r²SCAN on r²SCAN+rVV10 geometries predicts that a surface Ga atom (bonded to 3 O, and to O of the adsorbate; 0.2 Å below the adsorbate-free surface's top heavy atom) beside reacted acetylacetone (enol) (split into C5H7O2 (on Ga) and H (on O)) on pristine β-Ga2O3(010) (at a coverage of 0.73/nm²) (remark: the surface is metastable, as it has a lower form; other products may be lower) has a Bader charge of Ga (ground state) of 1.89 e and a Bader charge of Ga (with the core hole, counting its charge) of 2.29 e.
r²SCAN gives a Ga interstitial in α-GaN (charge state +3) a Bader charge of Ga (one atom 0.0 Å from the defect's centre) of 1.54 e, a Bader charge of N (mean over 3 atoms 1.9 Å from the defect's centre) of -1.64 e, a Bader charge of Ga (mean over 3 atoms 2.4 Å from the defect's centre) of 1.57 e, a Bader charge of N (mean over 3 atoms 2.5 Å from the defect's centre) of -1.60 e, a Bader charge of Ga (mean over 3 atoms 2.6 Å from the defect's centre) of 1.59 e and a Bader charge of N (mean over 3 atoms 3.8 Å from the defect's centre) of -1.60 e.